- trigonal Si₆Ge₅Sn (space group No. 156): PET-OMat-S (machine-learned potential) GH 46.35 GPa, polycrystalline Young's modulus (Hill) 113.4 GPa, elastic tensor component C11 134.9 GPa, elastic tensor component C12 36.15 GPa, elastic tensor component C13 31.00 GPa, elastic tensor component C33 148.5 GPa
- cubic Ge₅C₃ (space group No. 215): GFN1-xTB (tight binding) GH 68.97 GPa, polycrystalline Young's modulus (Hill) 173.8 GPa, frequency of the highest optical mode at Γ in the computed cell 513.4 cm-1, enthalpy of mixing ΔH_mix with respect to pure Fd-3m carbon and Fd-3m germanium 1015 meV atom⁻¹, VRH Poisson's ratio 0.260, Vickers hardness HV from an empirical formula 10.41 GPa
- rhombohedral Na₂Cd₃Se₃S (space group No. 160): PET-OMAD-S (machine-learned potential) GH 12.72 GPa, polycrystalline Young's modulus (Hill) 34.20 GPa, frequency of the highest optical mode at Γ in the computed cell 318.3 cm-1, mixing enthalpy with respect to P-43m Na₂Cd₃S₄ and P-43m Na₂Cd₃Se₄ -0.725 meV atom⁻¹
- monoclinic Al₆AsP₂Sb₃ (space group No. 8): PET-OMat-S (machine-learned potential) GH 31.92 GPa, polycrystalline Young's modulus (Hill) 81.00 GPa, frequency of the highest optical mode at Γ in the computed cell 397.1 cm-1, mixing enthalpy with respect to R3m Al₂AsSb and R3m Al₂PSb -0.777 meV atom⁻¹, VRH Poisson's ratio 0.269, Vickers hardness HV from an empirical formula 4.820 GPa
- monoclinic ordered Li₂Zr₀.₅Ti₀.₅O₃ (space group No. 5): DFT (PBEsol) GH 77.94 GPa, polycrystalline Young's modulus (Hill) 192.8 GPa, frequency of the highest optical mode at Γ in the computed cell 711.5 cm-1, mixing enthalpy with respect to C2/c Li₂ZrO₃ and C2/c Li₂TiO₃ 5.558 meV atom⁻¹, VRH Poisson's ratio 0.237, polycrystalline longitudinal sound velocity 7.577 km s⁻¹
- CdHgZnS3 (space group Imm2): Stillinger-Weber (force field) GH 28.14 GPa, polycrystalline Young's modulus (Hill) 74.66 GPa
- L10 NiPd: PET-OMat-S (machine-learned potential) GH 65.63 GPa, polycrystalline Young's modulus (Hill) 175.0 GPa, elastic tensor component C11 266.7 GPa, elastic tensor component C12 106.9 GPa, elastic tensor component C13 154.6 GPa, elastic tensor component C33 211.5 GPa
- tetragonal ordered PbSnSTe₀.₂₅Se₀.₇₅ (space group No. 139): PET-OMAD-S (machine-learned potential) GH 23.62 GPa, polycrystalline Young's modulus (Hill) 61.46 GPa, frequency of the highest optical mode at Γ in the computed cell 208.1 cm-1
- orthorhombic In₂Te₅ (diindium pentatelluride) (space group No. 36): PET-MAD-S 1.6+D3(BJ) (machine-learned potential) GH 9.54 GPa, polycrystalline Young's modulus (Hill) 24.52 GPa, VRH Poisson's ratio 0.285
- rhombohedral ordered Si₃.₅Ge₁.₅C₂ (space group No. 160): PET-OMat-S (machine-learned potential) GH 52.73 GPa, polycrystalline Young's modulus (Hill) 136.8 GPa, elastic tensor component C11 156.3 GPa, elastic tensor component C12 53.48 GPa, elastic tensor component C13 99.54 GPa, elastic tensor component C33 258.6 GPa
- cubic AgI (silver(I) iodide) (space group No. 216): RPBE GH 4.62 GPa, polycrystalline Young's modulus (Hill) 12.86 GPa, elastic tensor component C11 23.03 GPa, elastic tensor component C12 18.11 GPa, elastic tensor component C44 7.04 GPa; vs measured: AgI (β, P63mc): shear modulus 4.4 GPa, Young's modulus 12 GPa
- orthorhombic HfTa₂Ge₂Si₄ (space group No. 21): PET-OMat-S (machine-learned potential) GH 107.0 GPa, polycrystalline Young's modulus (Hill) 262.4 GPa
- tetragonal Fe₃Co₂Ni (space group No. 123): MEAM (force field) GH 65.73 GPa, polycrystalline Young's modulus (Hill) 177.8 GPa, elastic tensor component C11 228.4 GPa, elastic tensor component C12 187.7 GPa, elastic tensor component C13 189.7 GPa, elastic tensor component C33 222.0 GPa
- ZB indium(III) phosphide: GFN1-xTB (tight binding) GH 25.69 GPa, polycrystalline Young's modulus (Hill) 68.45 GPa, elastic tensor component C11 91.18 GPa, elastic tensor component C12 56.53 GPa, elastic tensor component C44 33.45 GPa, VRH Poisson's ratio 0.332; vs measured: shear modulus 33 GPa, Young's modulus 95 GPa (polycrystal), C11 102.2 GPa (zinc-blende, single crystal, 298 K, average of three measurements, ultrasound velocity), C12 56.1 GPa (zincblende, 300 K), C44 46 GPa (single crystal, 298 K), Poisson's ratio 0.369 (zincblende, single crystal, 300 K, stress and transverse strain within {111} plane, from measured elastic constants, ultrasonic wave velocities)
- trigonal Al₆As₂PSb₃ (space group No. 157): DFT (PBE) GH 34.02 GPa, polycrystalline Young's modulus (Hill) 85.29 GPa, frequency of the highest optical mode at Γ in the computed cell 390.0 cm-1
- In4AsP2Sb (space group I-42m): MACE-MPA-0 (machine-learned potential) GH 21.49 GPa, polycrystalline Young's modulus (Hill) 56.98 GPa, elastic tensor component C11 72.94 GPa, elastic tensor component C12 46.68 GPa, elastic tensor component C13 45.36 GPa, elastic tensor component C33 69.92 GPa
- rhombohedral ordered HgSe₀.₄Te₀.₆ (space group No. 160): Stillinger-Weber (force field) GH 15.75 GPa, polycrystalline Young's modulus (Hill) 42.36 GPa, elastic tensor component C11 68.75 GPa, elastic tensor component C12 35.46 GPa, elastic tensor component C13 32.74 GPa, elastic tensor component C33 71.15 GPa
- monoclinic HfTi₅N₆ (space group No. 12): MACE-MPA-0 (machine-learned potential) GH 150.2 GPa, polycrystalline Young's modulus (Hill) 374.4 GPa, VRH Poisson's ratio 0.246, polycrystalline longitudinal sound velocity 8.004 km s⁻¹, polycrystalline transverse sound velocity 4.643 km s⁻¹, Debye temperature derived from elastic moduli 712.8 K
- trigonal ordered GaTe₀.₇₅S₀.₂₅ (space group No. 156): PET-OMat-S+D3(BJ) (machine-learned potential) GH 16.57 GPa, polycrystalline Young's modulus (Hill) 40.70 GPa, elastic tensor component C11 73.64 GPa, elastic tensor component C12 19.47 GPa, elastic tensor component C13 7.18 GPa, elastic tensor component C33 32.10 GPa
- orthorhombic ordered CdS₀.₇₅Te₀.₂₅ (space group No. 25): DFT (PBE) GH 16.11 GPa, polycrystalline Young's modulus (Hill) 43.46 GPa, VRH Poisson's ratio 0.349, polycrystalline longitudinal sound velocity 3.754 km s⁻¹, polycrystalline transverse sound velocity 1.807 km s⁻¹, Debye temperature derived from elastic moduli 198.4 K
- monoclinic InSb₃Te₆ (space group No. 6): PET-OMAD-S+D3(BJ) (machine-learned potential) GH 18.86 GPa, polycrystalline Young's modulus (Hill) 50.19 GPa
- chalcopyrite zinc germanium diarsenide: PET-OMAD-S+D3(BJ) (machine-learned potential) GH 37.39 GPa, polycrystalline Young's modulus (Hill) 95.26 GPa, elastic tensor component C11 102.5 GPa, elastic tensor component C12 54.70 GPa, elastic tensor component C13 53.80 GPa, elastic tensor component C33 102.4 GPa
- cubic Ba₂ZnTeO₆ (space group No. 225): DFT (PBE) (remark: doubtful) GH 48.41 GPa, polycrystalline Young's modulus (Hill) 126.3 GPa, elastic tensor component C11 138.7 GPa, elastic tensor component C12 92.27 GPa, elastic tensor component C44 78.77 GPa, VRH Poisson's ratio 0.305
- tetragonal Zn₃STe₂ (space group No. 119): SevenNet-l3i5 (machine-learned potential) GH 21.87 GPa, polycrystalline Young's modulus (Hill) 57.57 GPa, elastic tensor component C11 84.99 GPa, elastic tensor component C12 26.34 GPa, elastic tensor component C13 44.07 GPa, elastic tensor component C33 70.69 GPa
- orthorhombic Al₂GaN₃ (space group No. 36): MACE-MPA-0 (machine-learned potential) GH 107.0 GPa, polycrystalline Young's modulus (Hill) 266.4 GPa, mixing enthalpy with respect to P63mc AlN and P63mc GaN 2.651 meV atom⁻¹, VRH Poisson's ratio 0.245, Vickers hardness HV from an empirical formula 16.15 GPa, polycrystalline longitudinal sound velocity 8.723 km s⁻¹
- orthorhombic Ta₄C₃N (space group No. 42): PET-MAD-S 1.6 (machine-learned potential) GH 131.7 GPa, polycrystalline Young's modulus (Hill) 332.9 GPa, frequency of the highest optical mode at Γ in the computed cell 613.6 cm-1, mixing enthalpy with respect to P-6m2 TaC and P-6m2 TaN -41.21 meV atom⁻¹
- Co4AlFe3 (space group Im-3m): DFT (PBE) GH 97.91 GPa, polycrystalline Young's modulus (Hill) 249.7 GPa, largest local magnetic moment (spin contribution) 2.804 Bohr magnetons, mixing enthalpy with respect to Pm-3m CoFe and Pm-3m CoAl 3.544 meV atom⁻¹
- orthorhombic ordered Sn₀.₅Si₀.₅O₂ (space group No. 65): DFT-LDA GH 142.5 GPa, polycrystalline Young's modulus (Hill) 358.9 GPa
- rhombohedral CdSiCTe (space group No. 160): PET-OMat-S (machine-learned potential) GH 16.55 GPa, polycrystalline Young's modulus (Hill) 44.16 GPa, elastic tensor component C11 86.93 GPa, elastic tensor component C12 49.42 GPa, elastic tensor component C13 13.41 GPa, elastic tensor component C33 80.43 GPa
- trigonal MgSnPbBr₆ (space group No. 149): PET-MAD-S 1.6+D3(BJ) (machine-learned potential) GH 12.56 GPa, polycrystalline Young's modulus (Hill) 33.43 GPa, frequency of the highest optical mode at Γ in the computed cell 200.9 cm-1, mixing enthalpy with respect to P-31m MgSn₂Br₆ and P-31m MgPb₂Br₆ 0.402 meV atom⁻¹, VRH Poisson's ratio 0.331, polycrystalline longitudinal sound velocity 3.198 km s⁻¹
- zinc-blende Si₀.₅Ge₀.₅: DFT (PBE) GH 56.61 GPa, polycrystalline Young's modulus (Hill) 135.8 GPa, elastic tensor component C11 132.7 GPa, elastic tensor component C12 46.52 GPa, elastic tensor component C44 67.98 GPa, VRH Poisson's ratio 0.199
- monoclinic NiCu₄ (space group No. 12): MEAM (force field) GH 58.72 GPa, polycrystalline Young's modulus (Hill) 155.9 GPa